DFT results

Crystal	Space group	experiment	Functional	Remark	Theoretical least direct gap [eV]
Ho2S3	Pnma	Ho2S3 (monoclinic, P21/m): band gap 2.58 eV	HSE06+D3	4f levels left out	1.17